{"formula": "In3BiSe", "sg": "No. 11", "case": "(100) surface, film 13.0 angstroms in thickness", "xc": "HISS+SOC", "remark": "doubtful: it includes the strain energy of another functional's geometry", "surface energy [J/m2]": 0.42}
{"formula": "SrSbS2I", "sg": "No. 11", "case": "(110) surface, film 12.6 angstroms in thickness", "xc": "GGA-PBEsol", "remark": "doubtful: the cells may differ in a second way, such as a distortion that only some of them made, so their differences needn't come from the stated change", "surface energy [J/m2]": 0.17}
{"formula": "MgNiN", "sg": "No. 123", "case": "(110) surface, film 13.2 angstroms in thickness", "xc": "LDA", "remark": "doubtful: it includes the strain energy of another functional's geometry", "surface energy [J/m2]": 1.00}
{"formula": "Sr2Au2PAs", "sg": "No. 187", "case": "(11-20) surface, film 8.8 angstroms in thickness", "xc": "optB88-vdW", "remark": "doubtful: it includes the strain energy of another functional's geometry", "surface energy [J/m2]": 0.91}
{"formula": "Sc4Rh2NiGa", "sg": "No. 166", "case": "(10-10) surface, film 6.5 angstroms in thickness", "xc": "PET-OMat-S (machine-learned potential)", "surface energy [J/m2]": 1.38}
{"formula": "Nb5Ru6Pd", "sg": "No. 71", "case": "(001) surface, film 12.7 angstroms in thickness", "xc": "GGA-PBEsol", "surface energy [J/m2]": 2.73}
{"formula": "CoNi2Al4", "sg": "R-3m", "case": "(0001) surface, 19.4 Å film", "xc": "SCAN+rVV10", "remark": "doubtful: it includes the strain energy of another functional's geometry", "surface energy [J/m2]": 1.95}
{"formula": "Sc6IrCo5", "sg": "No. 65", "case": "(010) surface, film 19.7 angstroms in thickness", "xc": "HSE", "remark": "doubtful: it includes the strain energy of another functional's geometry", "surface energy [J/m2]": 1.70}
{"formula": "CoCu2Al4", "sg": "No. 12", "case": "(001) surface, film 8.0 angstroms in thickness", "xc": "HSE", "remark": "doubtful: it includes the strain energy of another functional's geometry", "surface energy [J/m2]": 1.02}
{"formula": "LaRhNiSnSb", "sg": "No. 129", "case": "(100) surface, film 6.6 angstroms in thickness", "xc": "SG4", "remark": "doubtful: it includes the strain energy of another functional's geometry", "surface energy [J/m2]": 1.34}
{"formula": "Ag2SbF8", "sg": "No. 12", "case": "(100) surface, film 10.0 angstroms in thickness", "xc": "r2SCAN+D3(BJ)", "remark": "doubtful: it includes the strain energy of another functional's geometry", "surface energy [J/m2]": 0.25}
{"formula": "Ti6CN3", "sg": "No. 11", "case": "(100) surface, film 8.0 angstroms in thickness", "xc": "PET-OMat-S (machine-learned potential)", "surface energy [J/m2]": 2.27}
{"formula": "selenium", "sg": "No. 221", "case": "(111) surface, film 16.1 angstroms in thickness", "xc": "r²SCAN", "surface energy [J/m2]": 0.43, "experiment": "Se (P3121): mean surface energy 0.291 J/m² (sessile drop)"}
{"formula": "Cs2Hg3Ge2S8", "sg": "No. 2", "case": "(110) surface, film 8.0 angstroms in thickness", "xc": "r2SCAN+SOC", "remark": "doubtful: it includes the strain energy of another functional's geometry", "surface energy [J/m2]": 0.24}
{"formula": "Cd5SSe4", "sg": "I-4m2", "case": "(100) surface, 8.5 Å film", "xc": "optB86b-vdW", "remark": "doubtful: it includes the strain energy of another functional's geometry", "surface energy [J/m2]": 0.44}
{"formula": "MgCdZn2O4", "sg": "No. 119", "case": "(100) surface, film 11.1 angstroms in thickness", "xc": "r2SCAN+D3(BJ)", "remark": "doubtful: it includes the strain energy of another functional's geometry", "surface energy [J/m2]": 0.97}